Computed values

BeZnSe₂ (space group R3m), biaxial ε_∥ = +1.5%, (0001) plane by PBEsol => bulk modulus 65 GPa
InAl₂N₃ (space group I4̄m2), biaxial ε_∥ = -3%, (001) plane by optB88-vdW (remark: doubtful) => harmonic average of the effective mass of holes over crystal directions 0.528 m_e